compound & symmetry & method & reflectivity at 450 nm [%] & reflectivity at 550 nm [%] & reflectivity at 633 nm [%] & reflectivity at 650 nm [%] \\
\hline
Hf3PdZn2 & P4mm & r²SCAN & 54 & 50 & 53 & 53 \\
SnPd7As2 & I4/mmm, No. 139 & r²SCAN & 47 & 57 & 61 & 62 \\
ZnPt3Sr2 & P63/mmc, No. 194 & r²SCAN & 48 & 47 & 47 & 46 \\
NiPdIn2 & Fm-3m & r²SCAN & 54 & 50 & 41 & 39 \\
TlAg2InSe4 & I-4 & r2SCAN+rVV10 & 27 & 23 & 28 & 30 \\
Ca2PdAl3 & R-3m & r²SCAN & 59 & 66 & 65 & 65 \\
SrMg2Ni2 & I4/mmm & r²SCAN & 65 & 63 & 63 & 63 \\
Tb3AlC & Pm-3m & r²SCAN & 58 & 48 & 47 & 46 \\
L12 GaPt3 & - & r²SCAN & 68 & 64 & 63 & 62 \\
Ir3TaTi2 & Pmma, No. 51 & r²SCAN & 55 & 53 & 57 & 57 \\
Nb10C7 & C2/m, No. 12 & r²SCAN & 52 & 53 & 52 & 53 \\
TaVFe4 & F-43m & r²SCAN & 56 & 60 & 63 & 64 \\
Ir2CoTi3 & P4/mmm, No. 123 & r²SCAN & 52 & 52 & 53 & 53 \\
KNp2Se6 & Immm & r2SCAN+rVV10 & 25 & 23 & 21 & 21 \\
Pd8Ge2Se & C2/m & r²SCAN & 49 & 52 & 56 & 56 \\
Cu4Dy3Ge4 & Immm, No. 71 & r²SCAN & 47 & 43 & 48 & 49 \\